| crystal | system | method | H-Cl distance (bond that the reaction forms) [Å] | H-Cl Mayer bond order (bond that the reaction forms) |
|---|---|---|---|---|
| SnCl$_{2}$···PH$_{3}$ precursor complex on the gas-phase protolysis pathway to Sn(PH$_{2}$)Cl + HCl | singlet spin state | ωB97X-D3(BJ) | 3.25 | 0.00 |